First-principles data

We ran SevenNet-0 (machine-learned potential) on Ba1 In3 Mg1 (I$\bar{4}$m2, #119) (ε_[100] = +1.5%, uniaxial) and found that its strain energy E$_s$ is 0.706 meV/atom and its uniaxial stress (+ tensile, − compressive) is 0.459 GPa.
When Ni2 Si3 W1 (Pmc2$_1$, #26) (-1.5% (100) biaxial strain) is calculated with PET-OMAD-S (machine-learned potential), the strain energy E$_s$ is 4.112 meV/atom and the ⟨σ$_∥$⟩ (tension positive) is -3.487 GPa.
We ran TPSS on Mg2 Pb1 Sn2 Te5 (I4mm, #107) (ε_[110] = +3%, uniaxial) and found that its strain energy E$_s$ is 7.819 meV/atom and its uniaxial stress (+ tensile, − compressive) is 2.608 GPa.
We ran SevenNet-0 (machine-learned potential) on F2 O1 Sb2 Sr2 Ti2 (I4/mmm, #139) (+1% (001) biaxial strain) and found that its strain energy E$_s$ is 2.001 meV/atom and its ⟨σ$_∥$⟩ (tension positive) is 1.604 GPa.
When As1 Ga3 In2 P4 (Cm, #8) (+2% strain along [100], no Poisson relaxation) is calculated with GFN1-xTB (tight binding), the strain energy E$_s$ is 3.609 meV/atom and the uniaxial stress (+ tensile, − compressive) is 2.396 GPa.
When NiAg4Al5 (P3m1) (-1% biaxial strain in the (0001) plane) is calculated with EAM (force field) (remark: doubtful: it relaxed to a cell whose proportions differ from the given one's by over 8%), the strain energy E$_s$ is 2.031 meV/atom and the ⟨σ$_∥$⟩ (tension positive) is -2.053 GPa.
When Cs2 Pb1 S4 Zn2 (C2/m, #12) (+1.6% (001) biaxial strain, out-of-plane dimension fixed) is calculated with PET-OMat-S (machine-learned potential), the strain energy E$_s$ is 2.948 meV/atom and the ⟨σ$_∥$⟩ (tension positive) is 0.989 GPa.
We ran MEAM (force field) on Co1 Fe6 Mn3 Ni6 (I4mm, #107) (ε_[001] = +3%, uniaxial) and found that its strain energy E$_s$ is 4.089 meV/atom and its uniaxial stress (+ tensile, − compressive) is 3.878 GPa.
When coesite (SiO$_2$) (+2% (100) biaxial strain, out-of-plane dimension fixed) is calculated with Vashishta (force field), the strain energy E$_s$ is 2.764 meV/atom and the ⟨σ$_∥$⟩ (tension positive) is 1.795 GPa.
We ran PET-OMat-S (machine-learned potential) on changchengite (IrBiS) (ε_[001] = -3.6%, uniaxial) and found that its strain energy E$_s$ is 17.66 meV/atom and its uniaxial stress (+ tensile, − compressive) is -7.884 GPa.
When As4 B2 Ga1 In1 (P1, #1) (-0.75% (001) biaxial strain) is calculated with GGA-PBEsol, the strain energy E$_s$ is 1.062 meV/atom and the ⟨σ$_∥$⟩ (tension positive) is -1.167 GPa.
We ran GGA-PBEsol on Ge1 O1 Sr3 (Pnma, #62) (ε_[010] = -2.4%, uniaxial) and found that its strain energy E$_s$ is 4.204 meV/atom and its uniaxial stress (+ tensile, − compressive) is -2.240 GPa.
We ran SevenNet-l3i5 (machine-learned potential) on Ge1 Pb4 S2 Se3 (R$\bar{3}$m, #166) (-1% (11$\bar{2}$0) biaxial strain) and found that its strain energy E$_s$ is 1.511 meV/atom and its ⟨σ$_∥$⟩ (tension positive) is -0.894 GPa.
We ran GFN1-xTB (tight binding) on 413 MAX phase Ti$_4$AlN$_3$ (-2.4% (0001) biaxial strain) and found that its strain energy E$_s$ is 14.38 meV/atom and its ⟨σ$_∥$⟩ (tension positive) is -9.800 GPa.
When B1 N1 (P$\bar{6}$m2, #187) (ε_[1$\bar{1}$00] = +1%, uniaxial) is calculated with r²SCAN+rVV10, the strain energy E$_s$ is 2.303 meV/atom and the uniaxial stress (+ tensile, − compressive) is 8.745 GPa.
When Ge2 Hf3 Ni3 Si1 (P$\bar{6}$2m, #189) (+3.6% (10$\bar{1}$0) biaxial strain, out-of-plane dimension fixed) is calculated with SevenNet-0 (machine-learned potential), the strain energy E$_s$ is 39.35 meV/atom and the ⟨σ$_∥$⟩ (tension positive) is 10.93 GPa.
We ran DFT-LDA on Co4 Fe1 Zr1 (F$\bar{4}$3m, #216) (-3.6% (001) biaxial strain) and found that its strain energy E$_s$ is 34.46 meV/atom and its ⟨σ$_∥$⟩ (tension positive) is -13.34 GPa.
We ran r2SCAN meta-GGA on Mg1 Sb4 Sr4 Zn1 (Cm, #8) (+0.75% (001) biaxial strain) and found that its strain energy E$_s$ is 0.720 meV/atom and its ⟨σ$_∥$⟩ (tension positive) is 0.490 GPa.
We ran r²SCAN+rVV10 on O4 Sn3 (P2$_1$/c, #14) (-1.5% (100) biaxial strain) and found that its strain energy E$_s$ is 4.535 meV/atom and its ⟨σ$_∥$⟩ (tension positive) is -2.757 GPa.
We ran rVV10 on C10HgMn2O10 (P-1) (+3% biaxial strain in the (010) plane) and found that its strain energy E$_s$ is 1.523 meV/atom and its ⟨σ$_∥$⟩ (tension positive) is 0.474 GPa.
When L21 TaCo$_2$Al (-2% (110) biaxial strain) is calculated with GGA-PBEsol (remark: doubtful), the strain energy E$_s$ is 14.36 meV/atom.
When Sr4Li3AgTe4F4 (I-42m) (-3% uniaxial strain along [110], other dimensions held) is calculated with MACE-MPA-0 (machine-learned potential), the strain energy E$_s$ is 5.815 meV/atom and the uniaxial stress (+ tensile, − compressive) is -2.795 GPa.
When HfSnPt2Se8 (P2/m) (+1.5% biaxial strain in the (001) plane) is calculated with rev-vdW-DF2, the strain energy E$_s$ is 3.546 meV/atom and the ⟨σ$_∥$⟩ (tension positive) is 1.611 GPa.
When Nb1 O7 Y3 (Cmcm, #63) (+2.4% (001) biaxial strain) is calculated with PET-OMAD-S (machine-learned potential), the strain energy E$_s$ is 12.20 meV/atom and the ⟨σ$_∥$⟩ (tension positive) is 6.120 GPa.
When Hf1 O16 Ti7 (P1, #1) (ε_[001] = -2%, uniaxial) is calculated with PET-MAD-S 1.6 (machine-learned potential), the strain energy E$_s$ is 2.278 meV/atom and the uniaxial stress (+ tensile, − compressive) is -3.183 GPa.
We ran MEAM (force field) on A15 V3Pd (Pm-3n) (+0.5% uniaxial strain along [111]) and found that its strain energy E$_s$ is 0.194 meV/atom and its uniaxial stress (+ tensile, − compressive) is 0.871 GPa.
When AgCuBi (I4/mmm) (+2.4% uniaxial strain along [100], other dimensions held) is calculated with PET-MAD-S 1.6 (machine-learned potential), the strain energy E$_s$ is 3.623 meV/atom and the uniaxial stress (+ tensile, − compressive) is 2.321 GPa.
We ran rev-vdW-DF2 on Au1 Cl3 (P2$_1$/c, #14) (ε_[100] = -1.5%, uniaxial) and found that its strain energy E$_s$ is 0.388 meV/atom and its uniaxial stress (+ tensile, − compressive) is -0.298 GPa.
When chalcopyrite AgAlS2 (I-42d) (+1.5% shear strain between [110] and [001]) is calculated with PET-OMAD-S (machine-learned potential), the strain energy E$_s$ is 0.326 meV/atom and the shear component of the stress tensor is 0.332 GPa.
We ran MACE-MPA-0 (machine-learned potential) on Fe1 In3 Ir4 (P4/mmm, #123) (-1.2% (001) biaxial strain) and found that its strain energy E$_s$ is 1.056 meV/atom and its ⟨σ$_∥$⟩ (tension positive) is -0.956 GPa.
When chalcopyrite AgInS2 (I-42d) (+2.25% biaxial strain in the (001) plane, other dimensions held) is calculated with GGA-PBEsol, the strain energy E$_s$ is 9.336 meV/atom and the ⟨σ$_∥$⟩ (tension positive) is 2.661 GPa.
We ran PET-MAD-S 1.6 (machine-learned potential) on Ba2 H2 Se1 (I4/mmm, #139) (ε_[100] = -1.6%, uniaxial) and found that its strain energy E$_s$ is 1.575 meV/atom and its uniaxial stress (+ tensile, − compressive) is -1.305 GPa.